DFT results

r²SCAN run on LaNaPb₂Se₅Sn (space group Cm, no. 8) finished: heat of formation = -1.2 eV atom⁻¹
r²SCAN run on Y4C3 (space group I-43d) finished: heat of formation = -0.4 eV atom⁻¹
r²SCAN run on Be₃Ni₂Si (space group P3̄m1, no. 164) finished: heat of formation = -0.3 eV atom⁻¹
HSE06 run on 2H-LiSe₂Ta finished: heat of formation = -1.1 eV atom⁻¹
r2SCAN+rVV10 run on Mg2IrSn (space group P42/mnm) finished: heat of formation = -0.3 eV atom⁻¹
r2SCAN+rVV10 run on As₂Be₈EuP₄ (space group Immm, no. 71) finished: heat of formation = -0.5 eV atom⁻¹
r2SCAN+rVV10 run on Se₆TiTl₂W₂ (space group P6̄2m, no. 189) finished: heat of formation = -0.7 eV atom⁻¹
r2SCAN+rVV10 run on Ga₂I₃Tl (space group P2₁/m, no. 11) finished: heat of formation = -0.4 eV atom⁻¹
r²SCAN run on Ni₂₀P₆Ti₃ (space group R3m, no. 160) finished: heat of formation = -0.4 eV atom⁻¹
HSE06 run on ordered Ge₀.₅Si₀.₅ (space group R3̄m, no. 166) finished: heat of formation = 0.0 eV atom⁻¹
r²SCAN run on K2CdSnTe4 (space group I-4) finished: heat of formation = -0.8 eV atom⁻¹
r²SCAN run on Ca₄Pb₃Tl (space group R3̄m, no. 166) finished: heat of formation = -0.6 eV atom⁻¹
r²SCAN run on AlMgO₄Rh (space group Imma, no. 74) finished: heat of formation = -2.4 eV atom⁻¹
r²SCAN run on BeAl2SiN4 (space group I-4) finished: heat of formation = -1.5 eV atom⁻¹
r²SCAN run on AlB₁₂Mg₂Sc₃ (space group P6/mmm, no. 191) finished: heat of formation = -0.5 eV atom⁻¹
r2SCAN+rVV10 run on F₁₀H₅Li₄Mg₄Rb₃ (space group Cmmm, no. 65) finished: heat of formation = -2.4 eV atom⁻¹